Calculated properties

Within HSE06 on r2SCAN geometries, an O atom (bonded to 1 In, 2 Ga and 1 Zn at 1.89 to 2.27 Å) in amorphous InGaZnO4 quenched at 270 K/ps (defect-free quenched configuration #6) (remark: such values missed their lab check; a learned potential made the glass) is found to have a ¹⁷O quadrupolar coupling constant C_Q of 1.92 MHz.
An O atom (bonded to 3 Zn at 1.87 to 1.92 Å) in amorphous 1:3:6 indium-gallium-zinc oxide (defect-free quenched configuration #1) was studied in HSE06 on r2SCAN geometries (remark: such values missed their lab check; a learned potential made the glass; the sign means little, as η is near 1), where its ¹⁷O quadrupolar coupling constant C_Q equals 2.90 MHz.
Within HSE06 on r2SCAN geometries, an O atom (bonded to 3 In and 1 Zn; 2.82 Å from the defect) at an O vacancy holding one H (charge -1; as H on metal; the missing O was bonded to 3 In and 1 Ga; nearest metals In at 2.2 Å, In at 2.2 Å, Ga at 2.6 Å, In at 2.9 Å and In at 3.0 Å) in amorphous In-Ga-Zn oxide (In:Ga:Zn = 4:1:1) (remark: such values missed their lab check; a learned potential made the glass; metals trap two of the electrons, and in HSE06 such forms are almost never as stable as charge +1; includes a lasting rearrangement of the glass) is found to have a ¹⁷O quadrupolar coupling constant C_Q of -2.76 MHz.
Within r2SCAN, an O atom (bonded to 3 In and 1 Zn; 3.14 Å from the defect) at an O vacancy holding one H (charge +1; as H on metal; the missing O was bonded to 4 In; nearest metals In at 2.2 Å, In at 2.2 Å, In at 2.5 Å, In at 3.1 Å and Zn at 3.4 Å) in amorphous In-Ga-Zn oxide (In:Ga:Zn = 10:1:1) (remark: such values missed their lab check; a learned potential made the glass) is found to have a ¹⁷O quadrupolar coupling constant C_Q of 2.06 MHz and an electric field gradient asymmetry parameter of 0.79.
An O atom (bonded to 3 In and 1 Ga; 3.89 Å from the defect) at interstitial H (charge +1; as a hydroxyl; nearest metals Ga at 2.4 Å, In at 2.5 Å, Zn at 2.6 Å, In at 2.6 Å and Zn at 3.0 Å) in amorphous 2:1:1 indium-gallium-zinc oxide was studied in LAK on r2SCAN geometries (remark: such values missed their lab check; a learned potential made the glass), where its ¹⁷O quadrupolar coupling constant C_Q equals 1.78 MHz.
Within LAK on r2SCAN geometries, an O atom (bonded to 2 In, 1 Ga and 1 Zn at 1.90 to 2.63 Å) in amorphous 2:2:1 indium-gallium-zinc oxide (defect-free quenched configuration #6) (remark: such values missed their lab check; a learned potential made the glass) is found to have a ¹⁷O quadrupolar coupling constant C_Q of 3.73 MHz.
An O atom (bonded to 3 Ga; 3.36 Å from the defect) at interstitial H (charge +1; as a hydroxyl; nearest metals Ga at 2.3 Å, Ga at 2.4 Å, Zn at 2.4 Å, Ga at 2.7 Å and Ga at 2.8 Å) in amorphous Ga-Zn-O with Ga:Zn = 5:1 was studied in LAK on r2SCAN geometries (remark: such values missed their lab check; a learned potential made the glass), where its ¹⁷O quadrupolar coupling constant C_Q equals 3.11 MHz.
An O atom (bonded to 2 In and 2 Zn at 1.91 to 2.35 Å) in amorphous In-Ga-Zn oxide (In:Ga:Zn = 5:1:3) (defect-free, quenched sample 1) was studied in r2SCAN with semicore states (remark: such values missed their lab check; a learned potential made the glass), where its ¹⁷O quadrupolar coupling constant C_Q equals 3.55 MHz.
Within LAK on r2SCAN geometries, an O atom (bonded to 3 Ga; 2.88 Å from the defect) at an O vacancy (charge 0; the missing O was bonded to 2 Ga and 1 Zn; nearest metals Zn at 1.6 Å, Ga at 1.6 Å, Ga at 1.6 Å, Ga at 3.1 Å and Ga at 3.3 Å) in amorphous 1:2:1 indium-gallium-zinc oxide (remark: such values missed their lab check; a learned potential made the glass) is found to have a ¹⁷O quadrupolar coupling constant C_Q of 5.49 MHz.
An O atom (bonded to 1 In and 2 Ga; 3.63 Å from the defect) at interstitial H (charge -1; as H on metal; nearest metals In at 1.7 Å, In at 2.0 Å, Ga at 3.2 Å, Ga at 3.5 Å and In at 3.5 Å) in amorphous In-Ga oxide (In:Ga = 1:1) was studied in HSE06 on r2SCAN geometries (remark: such values missed their lab check; a learned potential made the glass; usually not the lowest form at this charge; includes a lasting rearrangement of the glass), where its ¹⁷O quadrupolar coupling constant C_Q equals 5.06 MHz.
An O atom (bonded to 1 Ga and 2 Zn at 1.85 to 1.98 Å) in amorphous Ga-Zn-O with Ga:Zn = 1:5 (defect-free quenched configuration #1) was studied in HSE06 on r2SCAN geometries (remark: such values missed their lab check; a learned potential made the glass), where its ¹⁷O quadrupolar coupling constant C_Q equals 4.84 MHz.
Within r2SCAN with semicore states, an O atom (bonded to 2 In and 2 Zn at 1.92 to 2.44 Å) in amorphous In-Zn-O with In:Zn = 1:1 (defect-free quenched configuration #2) (remark: such values missed their lab check; a learned potential made the glass) is found to have a ¹⁷O quadrupolar coupling constant C_Q of -1.22 MHz.
Within HSE06 on r2SCAN geometries, an O atom (bonded to 1 Ga and 3 Zn; 3.42 Å from the defect) at interstitial H (charge -1; as a hydroxyl; nearest metals In at 2.6 Å, In at 2.7 Å, In at 2.7 Å, Zn at 2.8 Å and Ga at 2.9 Å) in amorphous 5:1:6 indium-gallium-zinc oxide (remark: such values missed their lab check; a learned potential made the glass; metals trap two of the electrons, and in HSE06 such forms are almost never as stable as charge +1; includes a lasting rearrangement of the glass) is found to have a ¹⁷O quadrupolar coupling constant C_Q of 4.91 MHz.
Within LAK on r2SCAN geometries, an O atom (bonded to 3 In; 3.21 Å from the defect) at interstitial H (charge -1; as a hydroxyl; nearest metals In at 2.6 Å, In at 2.7 Å, In at 3.0 Å, In at 3.2 Å and In at 3.2 Å) in glassy In2O3 (remark: such values missed their lab check; a learned potential made the glass; it may ionize in a larger cell; metals trap two of the electrons, and in HSE06 such forms are almost never as stable as charge +1; includes a lasting rearrangement of the glass) is found to have a ¹⁷O quadrupolar coupling constant C_Q of -2.25 MHz.
An O atom (bonded to 1 In and 3 Zn; 3.52 Å from the defect) at interstitial H (charge +1; as a hydroxyl; nearest metals Zn at 2.3 Å, In at 2.5 Å, Zn at 2.6 Å, In at 2.7 Å and Zn at 3.2 Å) in amorphous In-Ga-Zn oxide (In:Ga:Zn = 1:1:2) was studied in r2SCAN (remark: such values missed their lab check; a learned potential made the glass), where its ¹⁷O quadrupolar coupling constant C_Q equals 1.24 MHz and its electric field gradient asymmetry parameter equals 0.20.
An O atom (bonded to 2 In and 2 Zn; 3.37 Å from the defect) (the lower in coupling of 2 such) at an O vacancy holding one H (charge +1; as H on metal; the missing O was bonded to 3 In; nearest metals In at 2.1 Å, In at 2.2 Å, In at 2.6 Å, Zn at 3.3 Å and Zn at 3.5 Å) in amorphous In-Ga-Zn oxide (In:Ga:Zn = 3:1:2) was studied in LAK on r2SCAN geometries (remark: such values missed their lab check; a learned potential made the glass), where its ¹⁷O quadrupolar coupling constant C_Q equals -1.72 MHz.
An O atom (bonded to 1 Ga and 3 Zn; 3.90 Å from the defect) at an O vacancy holding one H (charge +1; as H on metal; the missing O was bonded to 4 Zn; nearest metals Zn at 2.0 Å, Zn at 2.0 Å, Zn at 2.0 Å, Zn at 3.0 Å and Zn at 3.4 Å) in amorphous 1:1:4 indium-gallium-zinc oxide was studied in LAK on r2SCAN geometries (remark: such values missed their lab check; a learned potential made the glass), where its ¹⁷O quadrupolar coupling constant C_Q equals -2.46 MHz.
Within r2SCAN, an O atom (bonded to 1 In and 2 Ga at 1.83 to 2.14 Å) in amorphous In-Ga-Zn oxide (In:Ga:Zn = 3:1:1) (defect-free, quenched sample 2) (remark: such values missed their lab check; a learned potential made the glass) is found to have a ¹⁷O quadrupolar coupling constant C_Q of 4.66 MHz and an electric field gradient asymmetry parameter of 0.53.
Within LAK on r2SCAN geometries, an O atom (bonded to 3 In and 1 Ga; 2.88 Å from the defect) at an O vacancy holding two H (charge 0; as two H on metals; the missing O was bonded to 2 In and 2 Ga; nearest metals Ga at 2.1 Å, In at 2.1 Å, Ga at 2.2 Å, In at 2.5 Å and Ga at 3.3 Å) in amorphous In-Ga-O with In:Ga = 3:1 (remark: such values missed their lab check; a learned potential made the glass) is found to have a ¹⁷O quadrupolar coupling constant C_Q of 3.27 MHz.
Within r2SCAN with semicore states, an O atom (bonded to 2 In and 2 Zn at 2.05 to 2.14 Å) in amorphous In-Ga-Zn oxide (In:Ga:Zn = 4:2:3) (defect-free, quenched sample 3) (remark: such values missed their lab check; a learned potential made the glass) is found to have a ¹⁷O quadrupolar coupling constant C_Q of 1.52 MHz.
Within LAK on r2SCAN geometries, an O atom (bonded to 2 In, 1 Ga and 1 Zn; to 2 In and 1 Ga without the defect; 1.72 Å from the defect) at interstitial H (charge -1; as a hydroxyl; nearest metals Ga at 2.3 Å, In at 2.4 Å, In at 2.6 Å, Zn at 2.7 Å and In at 2.9 Å) in amorphous 2:1:2 indium-gallium-zinc oxide (remark: such values missed their lab check; a learned potential made the glass; metals trap two of the electrons, and in HSE06 such forms are almost never as stable as charge +1) is found to have a ¹⁷O quadrupolar coupling constant C_Q of -3.82 MHz.